First-principles data

According to PBEsol, Ni6CuAgIn4 [I4/mmm] (lattice fixed to that of Ni6CuAgAl4) has a bulk modulus of 314 GPa.